Computed values

Crystal; Space group; System; Theory; Remark; Result
W0.738Mo0.262S2; P63/mmc; random alloy; HSE; -; "computed E_g (with SOC) 1.51 eV; computed min. direct E_g (sampled k-points) 2.27 eV; computed band gap bowing parameter 0.04 eV"
GaN0.967P0.033; P63mc, No. 186; random solid solution; HSE; -; "computed E_g (with SOC) 2.92 eV; computed band gap bowing parameter 7.75 eV"
Zn2MoO4(Se0.2Te0.8O3); P21, No. 4; random solid solution; HSE; -; "computed E_g (with SOC) 4.89 eV; computed band gap bowing parameter 0.39 eV"
Zn0.25Mg0.75GeAs2; I-42d, No. 122; random solid solution; HSE; -; "computed E_g (with SOC) 1.28 eV; computed band gap bowing parameter 0.31 eV"
La1.8Bi0.2Sn2O7; Fd-3m, No. 227; random solid solution; HSE; The cell didn't keep the structure that is given, since the atoms of one kind of site moved 0.08 Å together, so its values are those of a distorted form; computed E_g (with SOC) 4.29 eV
Sr2Mg0.5Ca0.5WO6; I4/m, No. 87; random solid solution; HSE; The cell didn't keep the structure that is given, since the atoms of one kind of site moved 0.32 Å together, so its values are those of a distorted form; computed E_g (with SOC) 4.57 eV
Ga0.25In0.75TaO4; P2/c, No. 13; random solid solution; HSE; -; "computed E_g (with SOC) 5.28 eV; computed smallest direct band-gap energy E_g,dir 5.58 eV; computed band gap bowing parameter 0.08 eV"
Cu2CdSnTe3.6S0.4; I-42m; random alloy; HSE; -; "computed E_g (with SOC) 0.51 eV; computed band gap bowing parameter 0.66 eV; optical bowing coefficient including spin–orbit interaction 0.60 eV"